Holes in orthorhombic TiNiSi (Pnma) was studied in HSE06 + SOC, where its Seebeck coefficient at 900 K (doping 1e+18 per cm³) equals -16 μV/K, its Seebeck coefficient at 900 K (doping 1e+19 per cm³) equals -16 μV/K, its Seebeck coefficient at 900 K (doping 1e+20 per cm³) equals -8 μV/K and its Seebeck coefficient at 900 K (doping 1e+21 per cm³) equals 51 μV/K.
orthorhombic Sr3SiO (Pnma, no. 62) (600 K) was studied in r²SCAN+rVV10, where its median free path (heat carriers) equals 3.1 nm, its median speed (heat carriers) equals 2.1 km/s and its median lifetime (heat carriers) equals 1.8 ps.
Within r²SCAN+rVV10, orthorhombic lead(II) oxide (Pnma, no. 62) (300 K) is found to have a lattice thermal conductivity (a) of 0.91 W/(m K), a lattice thermal conductivity (b) of 6.0 W/(m K) and a lattice thermal conductivity (c) of 4.2 W/(m K). When PbO (phase not stated) is measured, the thermal conductivity is 2.77 W/(m K) (ceramic, 310.9 K, bulk density 7.98 g/cm3).
Within r²SCAN + SOC, ζ-vanadium pentoxide (remark: The holes are so heavy that they may hop rather than move in bands, which the calculation assumes) is found to have a undoped conductivity over relaxation time (900 K) of 0.00017 ×10¹⁸ per Ω m s.
Holes in minium (red lead) was studied in r²SCAN + SOC, where its Seebeck coefficient at 900 K (doping 1e+18 per cm³) equals 756 μV/K, its Seebeck coefficient at 900 K (doping 1e+19 per cm³) equals 560 μV/K, its Seebeck coefficient at 900 K (doping 1e+20 per cm³) equals 362 μV/K and its Seebeck coefficient at 900 K (doping 1e+21 per cm³) equals 162 μV/K.
Within r2SCAN, tetragonal ordered CuGa0.5Al0.5S2 (I-4, no. 82) is found to have a mean linear thermal expansion (100 K) of 3.9 ppm/K, a mean linear thermal expansion (200 K) of 7.5 ppm/K, a mean linear thermal expansion (300 K) of 8.9 ppm/K, a mean linear thermal expansion (400 K) of 9.5 ppm/K, a mean linear thermal expansion (500 K) of 9.8 ppm/K and a mean linear thermal expansion (700 K) of 10.0 ppm/K.
Holes in orthorhombic Bi2Sr2O5 (Pnma, no. 62) was studied in HSE06 + SOC, where its highest power factor over relaxation time (300 K) equals 11 ×10¹⁰ W/(m K² s), its highest power factor over relaxation time (600 K) equals 31 ×10¹⁰ W/(m K² s) and its highest power factor over relaxation time (900 K) equals 45 ×10¹⁰ W/(m K² s).
hexagonal molybdenum ditelluride (P-6m2, no. 187) was studied in r²SCAN+rVV10 and r²SCAN, where its mean longitudinal polar phonon equals 30 meV.